Compound & Case & Functional & QTAIM atomic charge of Al in the ground state [e] \\
\hline
alpha-quartz germanium oxide & Al$_{\mathrm{Ge}}$-P$_{\mathrm{Ge}}$ complex, charge 0, atom: Al with 4 O at 1.72 to 1.81 Å, part of the defect & r2SCAN meta-GGA & 2.51 \\